DFT results

r2SCAN+rVV10 with HSE06 band edges gives the V_Te defect in hexagonal ordered Ga0.5Al0.5Te (#187) (site 2i at 2/3 1/3 0.14) (remark: further charges may be stable) a ZPL (e⁻ capture at q = 0) of 0.63 eV, a reorganization energy for electron capture by the q = 0 defect of 0.34 eV, a ⟨ħω⟩ (e⁻ capture, initial q = 0) of 12 meV, a lower bound on the HR factor for electron capture at charge 0 of 28.5 and a classical NMP barrier (e⁻ capture, initial charge state 0) of 0.06 eV.